[DFT (PBEsol)] TaSiC2 [P63mc], -2.25% uniaxial strain along [1-100], other dimensions held: average distance from each atom to its closest neighbor = 1.934 angstrom, minimum distance from Ta to its nearest neighbors = 2.026 angstrom, maximum first-shell Ta–neighbour separation r_max = 2.148 angstrom
[DFT (PBEsol)] PtPdSi2 [P21/m], +2.4% uniaxial strain along [001], other dimensions held: average distance from each atom to its closest neighbor = 2.433 angstrom, minimum distance from Pt to its nearest neighbors = 2.437 angstrom, maximum first-shell Pt–neighbour separation r_max = 2.974 angstrom
[DFT (PBEsol)] ordered Mg0.8Zn0.2O [I4/m], +2% biaxial strain in the (001) plane, other dimensions held: average distance from each atom to its closest neighbor = 2.110 angstrom, minimum distance from Zn to its nearest neighbors = 2.110 angstrom, maximum first-shell Zn–neighbour separation r_max = 2.186 angstrom
[DFT (PBEsol)] NbTaCSi [Pmm2], on the lattice of NbWCSi: average distance from each atom to its closest neighbor = 2.308 angstrom, ⟨dNN⟩ (Ta site, 4-fold coordination) = 2.185 angstrom
[DFT (PBEsol)] pyrite-type GeO2, on the lattice of RuO2: average distance from each atom to its closest neighbor = 1.968 angstrom, ⟨dNN⟩ (Ge site, 6-fold coordination) = 1.968 angstrom
[DFT (PBEsol)] Ti3Fe5 [Im-3m], -3% biaxial strain in the (001) plane, other dimensions held: average distance from each atom to its closest neighbor = 2.451 angstrom, minimum distance from Fe to its nearest neighbors = 2.451 angstrom, maximum first-shell Fe–neighbour separation r_max = 2.451 angstrom
[DFT (PBEsol)] PtAl2 [Fm-3m], on the lattice of PtIn2: average distance from each atom to its closest neighbor = 2.760 angstrom, ⟨dNN⟩ (Al site, 4-fold coordination) = 2.760 angstrom
[DFT (PBEsol)] rock-salt ScN [Fm-3m], +2.4% biaxial strain in the (001) plane, other dimensions held: average distance from each atom to its closest neighbor = 2.236 angstrom, minimum distance from Sc to its nearest neighbors = 2.236 angstrom, maximum first-shell Sc–neighbour separation r_max = 2.290 angstrom
[DFT (PBEsol)] IrCu [P-6m2], on the lattice of CoCu: average distance from each atom to its closest neighbor = 2.453 angstrom, ⟨dNN⟩ (Ir site, 12-fold coordination) = 2.487 angstrom
[DFT (PBE)] TaW2Mo2 [Fmm2], +2.25% shear strain between [001] and [100]: average distance from each atom to its closest neighbor = 2.715 angstrom, minimum distance from W to its nearest neighbors = 2.715 angstrom, maximum first-shell W–neighbour separation r_max = 3.248 angstrom
[DFT (PBEsol)] Li4SiO4 [Cmcm], on the lattice of Li4GeO4: average distance from each atom to its closest neighbor = 1.803 angstrom, ⟨dNN⟩ (Si site, 4-fold coordination) = 1.667 angstrom
[DFT (PBEsol)] ordered Mg0.5Zn0.5O [R3m], -2.25% biaxial strain in the (10-10) plane, other dimensions held: average distance from each atom to its closest neighbor = 1.940 angstrom, minimum distance from Mg to its nearest neighbors = 1.935 angstrom, maximum first-shell Mg–neighbour separation r_max = 1.944 angstrom